First-principles data

At the HSE06 level, anatase-type TaNO (100) (7.8 Å film) shows an average nearest-neighbor distance of 1.918 Å, an extent of the slab's atomic coordinates along the surface normal of 6.163 Å and a shortest interatomic distance of 1.851 Å.
According to HSE06, monoclinic cesium strontium tin selenide Cs2SrSn2Se4 (010) [#12] (8.5 Å film) has an average nearest-neighbor distance of 2.797 Å, an extent of the slab's atomic coordinates along the surface normal of 8.021 Å and a shortest interatomic distance of 2.517 Å.
At the r²SCAN level, the (0001) surface of ScIr2Ga4 [R-3m] (20.7 Å film) shows an average nearest-neighbor distance of 2.566 Å, an extent of the slab's atomic coordinates along the surface normal of 19.27 Å and a shortest interatomic distance of 2.497 Å.
According to GGA-PBEsol, a (10-10)-cut slab of Pt (about 10 Å thick, with Ir for the outermost Pt) has an average nearest-neighbor distance of 2.684 Å, a vertical distance between the top and bottom atoms of 6.958 Å and a distance from a substituted site to the nearest host atom in the film of 2.684 Å.
At the GGA-PBEsol level, a (001)-cut slab of Sc3Ir2Ga4 intermetallic (about 14 Å thick (on the ordered crystal's own axes), with Pb for the outermost Ga) shows an average nearest-neighbor distance of 2.632 Å, a vertical distance between the top and bottom atoms of 13.08 Å and a distance from a substituted site to the nearest host atom in the film of 2.761 Å.
At the r²SCAN level, tetragonal titanium ruthenium silicide TiRu5Si4 (110) [#123] (8.3 Å film) shows an average nearest-neighbor distance of 2.472 Å, an extent of the slab's atomic coordinates along the surface normal of 6.630 Å and a shortest interatomic distance of 2.407 Å.
At the r²SCAN level, the (11-20) surface of Sc2AsSb [R-3m] (7.9 Å film) shows an average nearest-neighbor distance of 2.711 Å, an extent of the slab's atomic coordinates along the surface normal of 6.536 Å and a shortest interatomic distance of 2.639 Å.
According to r²SCAN, the (100) facet of tetragonal AuCu2Zn intermetallic [#139] (3.8 Å film) has an average nearest-neighbor distance of 2.544 Å, an extent of the slab's atomic coordinates along the surface normal of 2.029 Å and a shortest interatomic distance of 2.498 Å.